First-principles data

GaN (#194) was studied in r2SCAN meta-GGA, where its density equals 7.211 g cm⁻³, its average nearest-neighbor distance ⟨dNN⟩ equals 2.129 Å, its lattice parameter a equals 2.972 Å, its lattice parameter c equals 5.040 Å and its minimum Ga–neighbor distance d_min equals 2.129 Å. Experimentally, GaN (P63mc) has a density of 6.11 g/cm³.

Within r2SCAN meta-GGA, LaYO3 (#148) is found to have a density of 5.708 g cm⁻³, an average nearest-neighbor distance ⟨dNN⟩ of 2.280 Å, a lattice parameter a of 5.987 Å, a lattice parameter c of 15.51 Å and an Y–neighbour distance averaged over the 6 closest atoms of 2.298 Å.

ordered ScTa0.5Nb0.5Ge (#115) was studied in r2SCAN meta-GGA, where its density equals 7.432 g cm⁻³, its average nearest-neighbor distance ⟨dNN⟩ equals 2.797 Å, its lattice parameter a equals 3.922 Å, its lattice parameter c equals 7.394 Å and its mean Ta-site bond distance (CN = 8) equals 2.775 Å.

Within r2SCAN meta-GGA, ordered Cd0.4Hg0.6S0.2Se0.8 (#160) is found to have a density of 6.833 g cm⁻³, an average nearest-neighbor distance ⟨dNN⟩ of 2.636 Å, a lattice parameter a of 4.323 Å, a lattice parameter c of 52.90 Å and a mean Hg-site bond distance (CN = 4) of 2.658 Å.